Computed values

AsGaIn2P2(010) surface (space group Imm2, orthorhombic), 6.1 Å film
functional: LDA
IP: 5.14 eV

AsGaInN(11-20) surface (space group P3m1, trigonal), 7.6 Å film
functional: GGA-PBE
IP: 5.08 eV